Simulation summary

crystal & space group & functional & remark & density ρ [g/cm3] & measured \\
\hline
rhombohedral K7PbBi2B15O30 & R32, #155 & r²SCAN & - & 3.24 & - \\
tetragonal CaLaAu4 & I-4m2, #119 & r²SCAN & elastically unstable & 10.9 & - \\
orthorhombic Pd2PtAl2 & Cmc2_1, #36 & r²SCAN & elastically unstable & 10.4 & - \\
tetragonal CaGa4 & I4/mmm, #139 & r²SCAN & - & 5.34 & - \\
cubic LaMgAgAu & F-43m, #216 & r²SCAN & - & 8.36 & - \\
monoclinic SrCuMnS3 & P2_1/m, #11 & r²SCAN & - & 4.23 & - \\
CoF3 & P4/mbm & r2SCAN+U & - & 3.48 & CoF3 (phase not stated): density 3.88 g/cm³ (hexagonal crystals) \\
tetragonal LaYCu2O2Te2 & P4mm, #99 & r²SCAN & - & 6.82 & - \\
LaCu2Ge3 & I4/mmm & r²SCAN & - & 7.27 & - \\
tetragonal Mg(H2PO2)2·6H2O & P4_2/nmc, #137 & r2SCAN+rVV10 & - & 1.65 & Mg(H2PO2)2(H2O)6 (I41/acd): density 1.56 g/cm³ \\
monoclinic Sr2GaTaO6 & C2/m, #12 & r²SCAN & - & 7.07 & - \\
tetragonal Sr2Pd4ZnIn3 & P-4m2, #115 & r²SCAN & - & 7.39 & - \\
ThI2Cl2 & C2/m & r2SCAN+rVV10 & elastically unstable & 4.89 & - \\
monoclinic Zr2VTe6 & C2/m, #12 & r2SCAN+rVV10 & - & 6.29 & - \\
orthorhombic MoO3 & Pnma, #62 & r²SCAN & - & 4.33 & density 4.696 g/cm³ (299 K) \\
tetragonal Mg2AuInS4 & I-42m, #121 & r²SCAN & - & 4.34 & - \\